Cs2GeClF5 (I4mm) / r2SCAN+rVV10 / formation energy per atom -2.82 eV per atom
C15b CaMgNi4 / r2SCAN / formation energy per atom -0.14 eV per atom